Calculated properties

HSEsol gives the (110) facet of Ca1 S3 Sn2 in I4/mmm, #139 (d_slab = 11.4 Å) an ionization energy of 4.68 eV.
DFT (r2SCAN) gives a (11-20) film of Rb4BeP2 (about 9 Å thick (on the ordered crystal's own axes), with Mg for the outermost Be) an ionization energy of 2.79 eV.
TM gives the (010) facet of Ca2 Ge1 S4 in Fddd, #70 (d_slab = 12.1 Å) an ionization energy of 6.10 eV.
DFT-LDA predicts that a nanosheet of Mo2 S1 Se1 Te2 in Cm, #8 (4 layers thick) (remark: doubtful) has an ionization energy of 5.31 eV.
DFT (r2SCAN) gives the (100) facet of C2 Ge1 Si3 in Pmn21, #31 (d_slab = 6.2 Å) an ionization energy of 4.99 eV.
DFT-LDA predicts that the (11-20) facet of Cd2 Cs1 Na1 Sb2 in P-3m1, #164 (d_slab = 4.8 Å) has an ionization energy of 3.82 eV.
optPBE-vdW gives the (11-20) facet of As1 Bi1 Na6 in P-6m2, #187 (d_slab = 5.2 Å) an ionization energy of 3.07 eV.
DFT (PBEsol) predicts that a (10-10)-cut slab of Cr1 I6 Li1 Rb2 (approximately 14 Å thick, indexed in the unit cell of the ordered structure) has an ionization energy of 5.19 eV.
DFT (PBEsol) gives the (100) surface of Rb3AuSn4 in Pmmn (14.1 Å film) an ionization energy of 3.14 eV.
r2SCAN+D3(BJ) predicts that the (110) facet of Bi1 Na3 O4 in P2/c, #13 (d_slab = 8.5 Å) (remark: doubtful: the cell's symmetry or starting geometry may have kept it from a lower structure) has an ionization energy of 4.36 eV.
HISS gives a nanosheet of Br6 Ge1 Mn2 in C2/m, #12 (1 monolayer) an ionization energy of 7.28 eV.
DFT-LDA gives the (100) surface of Pb3Sn2Se2Te3 in C2/m (6.4 Å film) an ionization energy of 4.72 eV.